When a neutral S vacancy (site 1 of 4) in KV5S8 [C2/m] (28-atom cell) is calculated with PBEsol+DMFT, the long-time d-shell moment in the paramagnet (maximum over sites) is 2.594 μB and the maximum equal-time d-shell moment is 2.857 μB.
When substitutional Zn on the Ni site in Rh7Ni [Fm-3m] (1 in 4) is calculated with PBEsol+DMFT, the long-time d-shell moment in the paramagnet (maximum over sites) is 0.398 μB and the maximum equal-time d-shell moment is 1.318 μB.
We ran PBEsol+DMFT on Pt6Ni5P [Immm] and found that its long-time d-shell moment in the paramagnet (maximum over sites) is 0.480 μB and its maximum equal-time d-shell moment is 1.057 μB.
When Cr2Ga [I4/mmm] is calculated with PBEsol+DMFT, the long-time d-shell moment in the paramagnet (maximum over sites) is 0.282 μB, the maximum equal-time d-shell moment is 1.962 μB and the quasiparticle mass enhancement is 1.347.